Computed values

formula & symmetry & system & theory & result \\
\hline
trigonal ZnSe & P3m1 & +3% equibiaxial strain in (0001) & vdW-DF-cx & elastic strain energy 14.20 meV per atom; average in-plane stress (tensile positive) 3.157 GPa \\
orthorhombic ordered AlP$_{0.25}$As$_{0.75}$ & Pmm2 & ε_[001] = -1.5%, uniaxial & GFN1-xTB (tight binding) & elastic strain energy 0.783 meV per atom; uniaxial stress (+ tensile, − compressive) -0.756 GPa \\
monoclinic Tl$_3$TeBr & C2/m & +3% equibiaxial strain in (100) & PBEsol & elastic strain energy 2.676 meV per atom; average in-plane stress (tensile positive) 0.325 GPa \\
cubic YbCsCl$_3$ & - & ε_[110] = +1.6%, uniaxial & PBEsol & elastic strain energy 0.779 meV per atom; uniaxial stress (+ tensile, − compressive) 0.570 GPa \\
triclinic V$_2$CuO$_6$ & P$\bar{1}$ & ε_[001] = +1%, uniaxial & MACE-MPA-0+D3(BJ) (machine-learned potential) & elastic strain energy 0.215 meV per atom; uniaxial stress (+ tensile, − compressive) 0.565 GPa \\
cubic Cu$_7$Si & Fm$\bar{3}$m & ε_[110] = +1%, uniaxial & GFN1-xTB (tight binding) & elastic strain energy 0.229 meV per atom; uniaxial stress (+ tensile, − compressive) 0.535 GPa \\
bronze-phase TiO$_2$ & - & under uniaxial strain of +1.5% in the [001] direction, other dimensions fixed & GFN1-xTB (tight binding) & elastic strain energy 1.806 meV per atom; uniaxial stress (+ tensile, − compressive) 3.537 GPa \\
rhombohedral LaKS$_2$ & R$\bar{3}$m & under uniaxial strain of +3% in the [1$\bar{1}$00] direction, other dimensions fixed & PBEsol & elastic strain energy 6.433 meV per atom; uniaxial stress (+ tensile, − compressive) 2.392 GPa \\